Computed values

Calculations on an individual Hf atom on the (0001) surface of Ru with transition-state theory on RPBE with r2SCAN+rVV10's prefactor (remark: the same calculation in r2SCAN+rVV10 missed its lab check on barriers) yield a rate constant k_hop(25 °C) per path, easiest direction of 1.3e+06 s⁻¹, a rate constant k_hop(100 °C) per path, easiest direction of 2.3e+07 s⁻¹, a rate constant k_hop(250 °C) per path, easiest direction of 5.7e+08 s⁻¹ and a rate constant k_hop(400 °C) per path, easiest direction of 3.5e+09 s⁻¹.
With DFT-LDA, we obtain for polar orthorhombic Hf0.5Zr0.5O2 (space group 29) with cation-site Gd at 6.25% and compensating O vacancies on 1.56% of the O sublattice ((111) film at -2% biaxial strain, one quasi-random Hf15Zr15Gd2O63 cell) (remark: not checked against measurements) a direction-averaged clamped-strain static permittivity of 22.5, an ε_zz^S (static, z along the film normal) of 23.0, a mean optical dielectric constant of 5.28, a clamped static relative permittivity along a (long axis) of 19.3, a static dielectric constant along b at fixed strain of 23.6 and an ε_c at fixed strain (static, polar axis) of 24.7.
Calculations on a 5-atom Pd cluster on bare monoclinic HfO2(-111) (unreacted with the surface) with DFT (PBEsol) (remark: the same calculation in r2SCAN+rVV10 missed its lab check) yield an energy of the heaped or upright form less the flat-lying form of -0.77 eV.
Calculations on V on Ta's site in Ta (space group Im-3m) with r2SCAN meta-GGA (remark: it's magnetic in only some functionals) yield a relaxation volume in a 216-site supercell of -3.4 Å³, a nearest defect atom–Ta distance of 2.82 Å, a Bader net charge of the vanadium atom forming the defect of 0.41 e and a V defect site moment along the supercell's total magnetic moment of 1.44 Bohr magnetons.
Calculations on fluorinated α-Al2O3(0001) with a bridging F coverage of 15.3 per nm², in which 2.9 O per nm² have been replaced by 2 F each (1.37 nm² cell) with r2SCAN+rVV10 (remark: a rebuilt layer, which a real surface needn't reach; from a provisional projection) yield an ICOHP before modification, averaged over the intact back bonds to the F and O neighbors of surface Al that goes on to bind 1 added F of -4.73 eV and a mean ICOHP of the retained back-bonds between surface Al bound to 1 newly introduced F and its F and O neighbours, following modification of -4.90 eV.
With HSE06 on r2SCAN geometries, we obtain for an O atom (bonded to 3 In and 1 Zn; 2.79 Å from the defect) at an O vacancy (charge +2; the missing O was bonded to 4 In; nearest metals In at 2.3 Å, In at 2.3 Å, In at 2.3 Å, In at 2.5 Å and In at 3.3 Å) in a-In-Zn-O (cation ratio In:Zn = 1:1) (remark: such values missed their lab check; a learned potential made the glass; the structure isn't a minimum in HSE06; includes a lasting rearrangement of the glass) an oxygen-17 quadrupolar coupling C_Q of 2.90 MHz.
Calculations on zinc blende GaN with Zn on 4.17% of the cation sites and Ti on 4.17% of the cation sites (stress-free, one quasi-random Ga44Zn2Ti2N48 cell) with r2SCAN+rVV10 yield a V per cation of 22.75 Å³.
Calculations on w-Al0.75Sc0.25N:(Be,O) with Be substituting 4.17% of cations and O substituting 4.17% of anions (stress-free, one quasi-random Al34Sc12Be2N46O2 cell, single domain) with r2SCAN+rVV10 (remark: this method missed its lab check) yield a d33 of 15.6 pm/V, a d31 of -5.8 pm/V, a d15 of -2.4 pm/V and a piezoelectric strain coefficient d33,f of a laterally clamped film, along c of 9.57 pm/V.
Calculations on Y substituting for In in monoclinic ordered In0.125Al0.875N (space group Cm) (an ordered alloy) with r2SCAN with HSE06 band edges yield a highest stable defect charge state of 1 e and a lowest value of q among the stable charge states of 0.00 e.
Calculations on an isolated pair of neutral Mo and W atoms (lowest electronic state found, head-on collision, by centre-of-mass energy) with scalar-relativistic CCSD(T) (remark: not checked against measurements; lacks spin-orbit coupling, which matters here) yield a turning-point distance for a collision energy of 1 eV of 1.624 Å.
With r2SCAN+rVV10 with HSE06 band edges, we obtain for Si substituting for B in h-boron nitride (space group P6_3/mmc) (remark: a charge may not be stable; this method missed its lab check on levels) a zero-phonon transition energy for hole capture by the q = 0 defect of 3.56 eV, a Franck–Condon shift for hole capture at charge 0 of 1.81 eV, an avg. phonon energy (h⁺ capture at q = 0) of 58 meV, a lower bound on the Huang–Rhys factor S for hole capture in charge state 0 of 31.1, a classical nonradiative hole-trapping barrier (defect charge 0 before capture) of 0.42 eV and a 300 K emission peak width (FWHM) for capture of a VBM hole by the 0 charge state of 0.85 eV.
Calculations on the gas-phase dissociative ionization e⁻ + EtCOMe → CH3CH2CO + CH3⁺ + 2 e⁻ (parent molecule: 2-butanone) with B2GP-PLYP-D3(BJ)//ωB97X-D3(BJ) (remark: this method's mean absolute error is over its lab check's limit) yield a thermodynamic threshold energy at 0 K of 13.24 eV.
Calculations on splitting of surface-bound CuO(acac) into CuO* and acac* at Cu(111) (acac: acetylacetonate) with harmonic transition-state theory on optB88-vdW//rev-vdW-DF2 (remark: the same calculation in rev-vdW-DF2 missed its lab check on barriers; an earlier saddle may be higher) yield a log10 of the forward rate constant in s⁻¹ at 200 °C of 4.4, a log10 of the forward rate constant in s⁻¹ at 300 °C of 6.0, a log10 of the forward rate constant in s⁻¹ at 400 °C of 7.1 and a log10 of the reverse rate coefficient in s⁻¹ per surface site at 300 °C, for unit coverages of the reacting species of 12.7.
Calculations on octylphosphonic acid adsorbed on TiN(100) (clean surface) (1.78 nm² cell) with transition-state theory on optB88-vdW//r2SCAN+rVV10 (remark: not checked against measurements; crowded by its periodic images; the adsorbed molecule has all but reacted) yield an Arrhenius activation energy of molecular desorption at 250 °C of 2.01 eV, a 150 °C rate constant for desorption as the intact molecule, as log10(k/s⁻¹) of -1.1, a 250 °C rate constant for desorption as the intact molecule, as log10(k/s⁻¹) of 3.5, a 350 °C rate constant for desorption as the intact molecule, as log10(k/s⁻¹) of 6.6 and a 450 °C rate constant for desorption as the intact molecule, as log10(k/s⁻¹) of 8.8.
With rev-vdW-DF2, we obtain for CHCHO* on Pt(111) a shortest adsorbate-to-substrate C–Pt bond distance of 2.08 Å, a shortest adsorbate-to-substrate O–Pt bond distance of 2.10 Å, a max. C-H bond length (adsorbate) of 1.11 Å, an adsorbate C–C bond length of 1.44 Å and an intramolecular C–O bond length of the adsorbed species of 1.26 Å.
Calculations on the reaction chain-C6* → CCCCC* + C* on Si-terminated tetragonal WSi2(112) (chain-C6: a chain of bare carbon atoms) with optB88-vdW//rev-vdW-DF2 (remark: not checked against measurements; the surface itself rearranges) yield a ΔE_r (each adsorbed species calculated separately) of 0.62 eV.
Calculations on an AbA BcB CaC van der Waals homostructure of 3 WS2 layers (sites lettered from the bottom, anions in capitals) with optB86b-vdW (remark: not checked against measurements) yield a fixed lattice constant (a = a_monolayer) of 3.168 Å, an interlayer binding energy per interface of 24.99 meV/Å^2, a Δφ (electrostatic potential in vacuum, above minus below) of -114.3 mV and a 2D sheet polarization normal to the plane (positive toward the top) of -1.012 pC/m.
Calculations on the gas-phase dissociative ionization e⁻ + WH2F2 → WH2F⁺ + F + 2 e⁻ with ωB97M-V//ωB97X-D3(BJ) (remark: not checked against measurements; a ground state's spin is unsure) yield a thermodynamic threshold energy at 0 K of 14.34 eV.
Calculations on gaseous Mo(Me-amd)2 (name: bis(N,N'-dimethylacetamidinato)molybdenum) with binary-encounter-Bethe (BEB) theory on Hartree-Fock orbitals with an ωB97M-V threshold (remark: not checked against measurements; Hartree-Fock's electronic state may differ from DFT's) yield a ⟨σ_ion v⟩ for Maxwellian electrons at kT_e = 2 eV of 1.9e-15 m³/s, a ⟨σ_ion v⟩ for Maxwellian electrons at kT_e = 3 eV of 1e-14 m³/s, a ⟨σ_ion v⟩ for Maxwellian electrons at kT_e = 5 eV of 5.2e-14 m³/s and a ⟨σ_ion v⟩ for Maxwellian electrons at kT_e = 10 eV of 2.4e-13 m³/s.
Calculations on the etch reaction HfF4(s) + 2 HBr(g) → HfF2Br2(g) + 2 HF(g) of bulk HfF4 (space group C2/c) with RPBE//r2SCAN+rVV10 (remark: only r2SCAN+rVV10 has a lab check's verdict) yield an overall reaction energy, normalized per atom removed of 0.93 eV.
Calculations on a-InGaZnO (In:Ga:Zn = 2:1:2) with one O atom replaced by N (at an O site originally bonded to Zn at 1.88 Å, Ga at 2.07 Å, In at 2.16 Å, In at 2.34 Å) with HSE06 hybrid DFT (remark: a learned potential made the glass; not checked against measurements, and a related check on crystals missed; one site in one model) yield a ΔE_rxn of O vacancy filling (½N2 reference, charge 0 → -1, E_F = E_C, negative when favored) of 0.29 eV and a ΔE_rxn of O vacancy filling (½N2 reference, charge +2 → -1, E_F = E_C, negative when favored) of 0.96 eV.
With r2SCAN+rVV10 with PBEsol's Born charges and ε∞, we obtain for Ruddlesden-Popper Sr4Ti3O10 (stress-free, space group Cmce, the ideal Ruddlesden-Popper cell's axes a ≤ b, single domain at 0 K and fixed strain) (remark: this method missed its lab check; functionals disagree over twofold along one direction; the soft mode is very sensitive to the pseudopotentials; its symmetry isn't settled) a static relative permittivity ε_r (lowest principal value) of 37.8, an intermediate principal value of the static permittivity tensor of 253 and a largest principal static dielectric constant of 265.
With rev-vdW-DF2//r2SCAN+rVV10, we obtain for the reaction O-H* + SiCl4 → O-SiCl3* + HCl (first ligand exchange) on hydroxylated (101) surface of α-cristobalite SiO2, 4.9 OH nm⁻², all single silanols (1.63 nm² cell) (remark: not checked against measurements) an energy of adsorption before reaction, with negative values for bound states of -0.35 eV, a reaction energy from separated reactants to separated products of -0.41 eV, an E(adsorbed products) − E(separated reactants), before desorption of -0.82 eV and an energy needed to release the adsorbed product into the gas phase of 0.41 eV.
With RPBE//rev-vdW-DF2, we obtain for the reaction Mo((CH3)3CN)2(N(CH3)2)2* + H* → Mo((CH3)3CN)2(N(CH3)2)* + HN(CH3)2* on Mo(321) (remark: this method puts whole depositions too far uphill) a ΔE_r (each adsorbed species calculated separately) of -1.60 eV.
Calculations on a Si vacancy with added 2 H (charge 0; 4.3 Å into the Si from the interface; nearest its centre are H at 0.9 Å, H at 0.9 Å and Si at 2.3 Å) in a stack of Si3N4/Si(001) stack with PBEsol on HSE06 geometries (remark: atoms' shifts narrowly missed their lab check; one small model of the interface) yield a mean initial-state Si 2p core-electron binding energy shift (ΔCEBE) induced by the defect on 2 atoms lying 2.3 Å from its centre of -0.31 eV, a defect-induced initial-state Si 2p core-level shift for one atom 2.4 Å from the defect center of 0.44 eV, a defect-induced initial-state Si 2p core-level shift for one atom 2.6 Å from the defect center of 0.21 eV, a defect-induced initial-state Si 2p core-level shift for one atom 3.3 Å from the defect center of 0.37 eV, a mean initial-state Si 2p core-electron binding energy shift (ΔCEBE) induced by the defect on 2 atoms lying 3.6 Å from its centre of -0.03 eV and a mean initial-state Si 2p core-electron binding energy shift (ΔCEBE) induced by the defect on 2 atoms lying 3.7 Å from its centre of -0.09 eV.
Calculations on Rh(CH2CHCH2)(CO) adsorbed on Rh(111) with rev-vdW-DF2 (remark: this method missed its lab check) yield a formation energy ΔE_f with respect to solid rhodium and gaseous CH4, H2O and H2 of 3.65 eV.
With PBEsol + Boltzmann transport with a constant mean free path, we obtain for half-Heusler MgAuSn (r2SCAN structure) (remark: the same calculation in r2SCAN missed its lab check) a low-field ordinary Hall constant at 295 K (positive if hole-like) of 2.24 ×10⁻¹⁰ m³/C.
Calculations on the gas-phase electron-impact dissociative ionization e + SiH2FI → SiH2I⁺ + F + 2e with B2GP-PLYP-D3(BJ)//ωB97X-D3(BJ) (remark: not checked against measurements) yield a thermodynamic threshold energy at 0 K of 13.93 eV.
With r2SCAN with HSE06 band edges, we obtain for Y substituting for Ge in zinc-blende Ge0.5Si0.5 (in the growth that favours it most, with chemical potentials relative to the elements of -2.07 eV for Y and 0 eV for Ge) (remark: not converged with the cell's size; not checked against measurements) a formation energy at the VBM for charge state 0 of 4.42 eV, a formation energy at the VBM for charge state -1 of 4.75 eV and a ΔH_f (E_F = E_VBM + E_g/2) of 4.20 eV.
Calculations on a T-phase (P42/nmc) ZrO2 (101) film with 6 layers of metal ions and vacuum on both sides (indexed on a 3.6 × 3.6 × 5.2 Å cell, 1×2 cell, bare) with r2SCAN+rVV10 (remark: not checked against measurements) yield a mean d(M–O_2c) at the surface of 2.07 Å, a Bader partial charge averaged over surface oxygen atoms bridging 2 cations of -1.30 e, a mean d(M–O_3c) at the surface of 2.21 Å, a Bader partial charge averaged over surface oxygen atoms bridging 3 cations of -1.35 e, a mean d(M–O_4c) at the surface of 2.22 Å and a Bader partial charge averaged over surface oxygen atoms bridging 4 cations of -1.34 e.
With scalar-relativistic PBE0, we obtain for a pair of neutral Mn and Cu atoms in vacuum (lowest electronic state found, relative to the separate atoms) (remark: not checked against measurements) a V(r = 0.25 Å) of 7799.2 eV, a V(r = 0.3 Å) of 5039.6 eV, a V(r = 0.35 Å) of 3439.0 eV, a V(r = 0.4 Å) of 2430.7 eV, a V(r = 0.45 Å) of 1671.7 eV and a V(r = 0.5 Å) of 1168.0 eV.
Calculations on S substituting for C in 4H-carborundum (on the hexagonal site of C, net spin 0 μB at charge +2 and 1 μB at charge +1) with r2SCAN meta-GGA (remark: from an extrapolated curve; such values missed their lab check) yield a ΔE_rel at q = +1, initial geometry q = +2 of 0.39 eV and a dimensionless Huang–Rhys coupling constant S for the defect relaxing in charge state +1 from its charge +2 geometry of 8.1.